DFT results

At the r²SCAN+rVV10 with HSE06 band edges level, CaMg<sub>2</sub>As<sub>2</sub>(0001) (P-3m1) on top of SnO<sub>2</sub>(101) (P4<sub>2</sub>/mnm) shows a hole barrier from CaMg<sub>2</sub>As<sub>2</sub> into SnO<sub>2</sub> of 3.12 eV and an electron barrier from SnO<sub>2</sub> into CaMg<sub>2</sub>As<sub>2</sub> of 2.11 eV.

At the r²SCAN+rVV10 with HSE06 band edges level, GaO<sub>2</sub>H(100) (Pnma) on top of Ba<sub>3</sub>MgNb<sub>2</sub>O<sub>9</sub>(01-11) (P-3m1) shows a hole barrier from GaO<sub>2</sub>H into Ba<sub>3</sub>MgNb<sub>2</sub>O<sub>9</sub> of -1.97 eV and an electron barrier from Ba<sub>3</sub>MgNb<sub>2</sub>O<sub>9</sub> into GaO<sub>2</sub>H of -0.707 eV.